orthorhombic La2Ti2O7 in Cmc21, -1.5% (010) biaxial strain, out-of-plane dimension fixed by GGA-PBEsol → mean NN distance 1.958 Å, minimum first-shell coordination distance d_min of La 2.379 Å, longest La bond length in the first coordination shell 2.993 Å
orthorhombic LiLaSnP2 in Pmmm, using the LiLaPbP2 cell parameters by GGA-PBEsol → mean NN distance 2.693 Å, mean distance between the tin site and the 8 closest atoms 2.894 Å
WTe2, 2D sheet, both in-plane lattice constants changed by +0.5% by GGA-PBEsol → mean NN distance 2.711 Å, vertical height h between the lowest and highest atoms 3.608 Å, minimum first-shell coordination distance d_min of Te 2.711 Å, longest Te bond length in the first coordination shell 2.711 Å
monoclinic GeO2 in C2/c by GGA-PBE (remark: doubtful) → mean NN distance 1.766 Å, mean distance between the germanium site and the 4 closest atoms 1.774 Å
trigonal GeSi2 in P3m1, -3% [0001] uniaxial strain, lateral dimensions fixed by GGA-PBEsol → mean NN distance 2.344 Å, minimum first-shell coordination distance d_min of Ge 2.359 Å, longest Ge bond length in the first coordination shell 2.379 Å
tetragonal V3Fe3Co2 in P-4m2, +1% (001) biaxial strain, out-of-plane dimension fixed by GGA-PBEsol (remark: doubtful) → mean NN distance 2.447 Å, minimum first-shell coordination distance d_min of Fe 2.437 Å, longest Fe bond length in the first coordination shell 2.480 Å
ZrPtSe3Te, sheet, -2% biaxial strain in its plane by GGA-PBEsol → mean NN distance 2.563 Å, vertical height h between the lowest and highest atoms 3.575 Å, minimum first-shell coordination distance d_min of Pt 2.511 Å, longest Pt bond length in the first coordination shell 2.673 Å
HfZrO4 in Cmmm, +2.25% shear strain between [100] and [010] by GGA-PBE → mean NN distance 2.100 Å, minimum first-shell coordination distance d_min of Hf 2.096 Å, longest Hf bond length in the first coordination shell 2.100 Å
rhombohedral RuCo3Ni in R3m, using the FeCo3Ni cell parameters by r2SCAN meta-GGA → mean NN distance 2.455 Å, mean distance between the ruthenium site and the 12 closest atoms 2.531 Å
hexagonal MoVS4 in P-6m2, +3% (0001) biaxial strain, out-of-plane dimension fixed by PBE+D3(BJ) → mean NN distance 2.395 Å, minimum first-shell coordination distance d_min of V 2.371 Å, longest V bond length in the first coordination shell 2.371 Å
FeB-type HfSi in Pnma, [010], [100] shear strain component = +1.5% by DFT-LDA → mean NN distance 2.541 Å, minimum first-shell coordination distance d_min of Si 2.431 Å, longest Si bond length in the first coordination shell 2.852 Å
trigonal MoTiTe4 in P-3m1, using the HfTiTe4 cell parameters by rev-vdW-DF2 → mean NN distance 2.794 Å, mean distance between the molybdenum site and the 6 closest atoms 2.795 Å
W2SSe3 in C2/m, +3% shear strain between [010] and [100] by r²SCAN+D3(BJ) → mean NN distance 2.466 Å, minimum first-shell coordination distance d_min of W 2.405 Å, longest W bond length in the first coordination shell 2.536 Å
monoclinic W7Mo in C2/m, +1.6% [010] uniaxial strain, lateral dimensions fixed by GGA-PBE → mean NN distance 2.753 Å, minimum first-shell coordination distance d_min of W 2.753 Å, longest W bond length in the first coordination shell 2.784 Å
MgLa2WO6 in R-3, +3.6% biaxial strain in the (11-20) plane, other dimensions held by r2SCAN meta-GGA → mean NN distance 2.127 Å, minimum first-shell coordination distance d_min of Mg 2.111 Å, longest Mg bond length in the first coordination shell 2.165 Å
rhombohedral Ru4GeSi3 in R3, +4.5% (11-20) biaxial strain, out-of-plane dimension fixed by GGA-PBE → mean NN distance 2.431 Å, minimum first-shell coordination distance d_min of Ge 2.496 Å, longest Ge bond length in the first coordination shell 3.132 Å